Computed values

1. Zn6Be4SeS3Te6 [Pm, monoclinic]: PET-MAD-S 1.6 (machine-learned potential) shear sound speed (polycrystalline) 2.459 km/s, elastic-constant Debye temperature T_D 287.2 K
2. MoSeTe [Cm, monoclinic]: LDA (remark: doubtful: it includes the strain energy of another functional's geometry) ΔH_f -0.47 eV per atom